Simulation summary

| Compound | Symmetry | Case | Method | Remark | Result |
|---|---|---|---|---|---|
| Te2Se | P6_3mc | (11-20) facet | r²SCAN | on (11−20), next to Se | ΔE‡_diss from H2(g) (r²SCAN) 1.01 eV; DFT-r2SCAN energy of side-by-side H2 dissociation products 0.26 eV; H2 dissociation TS energy (r2SCAN) 1.01 eV |
| Al2Cd2Ti7C4 | P-3m1 | (0001) facet | r²SCAN | on (0001), next to Cd | ΔE‡_diss from H2(g) (r²SCAN) 1.09 eV; H2 dissociation TS energy (r2SCAN) 1.09 eV; DFT-r2SCAN energy of side-by-side H2 dissociation products 0.16 eV |
| V6CrMg2O12 | Cc | (010) facet | r²SCAN | on the first side of (010), next to Cr and V | ΔE‡_diss from H2(g) (r²SCAN) 1.11 eV; H2 dissociation TS energy (r2SCAN) 1.11 eV; DFT-r2SCAN energy of side-by-side H2 dissociation products 0.57 eV |
| ReCaO4 | Cmcm | (010) facet | r²SCAN | on (010), nearest to O | ΔE‡_diss from H2(g) (r²SCAN) 1.5 eV; ΔE‡_diss(H2*, r²SCAN) 1.59 eV; H2 dissociation TS energy (r2SCAN) 1.50 eV |
| RuSbAs | Pmn2_1 | (110) facet | r²SCAN | on (110), with the saddle 0.52 eV below the gas | ΔE‡_diss from H2(g) (r²SCAN) 0 eV |
| Hg2Ir4Sc3 | I4/mmm | (001) facet | r²SCAN | on (001), nearest to Hg | ΔE‡_diss from H2(g) (r²SCAN) 1.52 eV; H2 dissociation TS energy (r2SCAN) 1.52 eV; DFT-r2SCAN energy of side-by-side H2 dissociation products 1.36 eV |
| BaSiN2 | Cmce | (010) facet | r²SCAN | on (010), with the saddle 0.07 eV below the gas | ΔE‡_diss from H2(g) (r²SCAN) 0 eV |
| BiRh2Sb | P2_1/m | (001) facet | r²SCAN | on (001), nearest to Rh | ΔE‡_diss from H2(g) (r²SCAN) 0.03 eV |